{"formula": "CdCoGe₂O₆", "sg": "C2/c, No. 15", "xc": "r²SCAN+U", "volume [Å³/atom]": 12}
{"formula": "Tl₂MgSnCl₆", "sg": "P2₁/c, No. 14", "case": "Mössbauer signal from 119Sn nuclei", "xc": "r²SCAN+rVV10", "isomer shift against CaSnO3 or SnO2 (Sn) [mm/s]": 4.40, "quadrupole splitting (Sn) [mm/s]": 0.08, "field gradient Vzz (Sn) [×10²¹ V/m²]": -0.90, "field gradient's asymmetry (Sn)": 0.36}
{"formula": "La₆SnTe₅", "sg": "C2/m, No. 12", "xc": "r²SCAN+rVV10", "nearest neighbours (La–Sn) [Å]": 3.18, "nearest neighbours (La–Te) [Å]": 3.24}
{"formula": "Hf₂TiNiPd₃As₄", "sg": "Pm, No. 6", "xc": "r²SCAN", "mean Bader charge (Hf) [e]": 1.73, "mean Bader charge (Ti) [e]": 1.44, "mean Bader charge (Ni) [e]": -0.16, "mean Bader charge (Pd) [e]": -0.45, "mean Bader charge (As) [e]": -0.85}
{"formula": "Mn2CrGe", "sg": "F-43m", "xc": "r²SCAN", "elastic constant (C11) [GPa]": 98.9, "elastic constant (C12) [GPa]": 94.1, "elastic constant (C44) [GPa]": 75.1}
{"formula": "K₃InNp₂O₉", "sg": "P3̄m1, No. 164", "case": "Mössbauer signal from 237Np nuclei", "xc": "r²SCAN", "isomer shift against NpAl2 (Np) [mm/s]": -60}
{"formula": "CrCoH", "sg": "Pmma, No. 51", "xc": "r²SCAN", "net moment [μB/atom]": 0.0}
{"formula": "Sr₂Mg₃GaSn₄", "sg": "P4̄m2, No. 115", "xc": "r²SCAN", "quadrupole coupling size (Ga) [MHz]": 10.8, "highest NQR line (Ga) [MHz]": 5.40}
{"formula": "Cs₂NaNpCl₆", "sg": "I4/m, No. 87", "xc": "r²SCAN+rVV10", "electron density of states mass [m_e]": 16, "effective density of conduction states at 300 K [per cm³]": 1.7e+21, "distance to the next conduction band of its spin [eV]": 0.09, "distance to the conduction bottom of the other spin [eV]": 0.76, "hole mass [m_e]": 31, "hole density of states mass [m_e]": 12}
{"formula": "CoNiIr", "sg": "Imm2, No. 44", "xc": "r²SCAN", "bulk modulus [GPa]": 240}
{"formula": "Li₄NdTm₃Se₈", "sg": "R3̄m, No. 166", "xc": "r²SCAN", "electron mass (in the ab plane) [m_e]": 0.45, "electron mass (along c) [m_e]": 0.63}
{"formula": "Cs2SrMgF6", "sg": "P4/mmm", "xc": "r²SCAN shifted to the HSE06 gap", "onset of direct absorption at 1 per μm [eV]": 8.68, "calculated onset above band gap [eV]": 0.08, "onset of direct absorption at 10 per μm [eV]": 9.40, "direct absorption at 589 nm [per μm]": 0.00, "efficiency of an ideal solar cell 0.5 μm thick by direct absorption [%]": 0.0}